beta-Mn3Al9Si
functional: r2SCAN meta-GGA
formation enthalpy: -0.2 eV atom⁻¹

trigonal Rb2PuAs2O6 (space group P-3m1, trigonal)
functional: r2SCAN+U
formation enthalpy: -2.2 eV atom⁻¹

CaCrRhP2 (space group I-4m2)
functional: r2SCAN meta-GGA
formation enthalpy: -0.9 eV atom⁻¹

orthorhombic Ag-Au-Sn compound Ag6Au5Sn (space group Immm, orthorhombic)
functional: r2SCAN meta-GGA
formation enthalpy: -0.1 eV atom⁻¹

trigonal calcium cobalt neptunium oxide CaCoNpO6 (space group P-31c, trigonal)
functional: r2SCAN+U
formation enthalpy: -2.4 eV atom⁻¹

triclinic C11H19N3O3 (space group P1, triclinic)
functional: r2SCAN+rVV10
formation enthalpy: -0.3 eV atom⁻¹

tetragonal strontium rhodium palladium phosphide SrRhPdP2 (space group I-4m2, tetragonal)
functional: r2SCAN meta-GGA
formation enthalpy: -0.9 eV atom⁻¹

orthorhombic Mn-Pd-Pt compound Mn2Pd2Pt (space group Immm, orthorhombic)
functional: r2SCAN meta-GGA
formation enthalpy: -0.5 eV atom⁻¹

Zr2TiAu (space group Ama2)
functional: r2SCAN meta-GGA
formation enthalpy: -0.4 eV atom⁻¹

trigonal yttrium scandium selenide Y2Sc4Se9 (space group P-3c1, trigonal)
functional: r2SCAN+rVV10
formation enthalpy: -2.0 eV atom⁻¹

rhombohedral FrIO3 (space group R3m, rhombohedral)
functional: r2SCAN meta-GGA
formation enthalpy: -1.0 eV atom⁻¹

monoclinic Hf-Ir-Pd compound Hf4Ir3Pd (space group Pm, monoclinic)
functional: r2SCAN meta-GGA
formation enthalpy: -0.9 eV atom⁻¹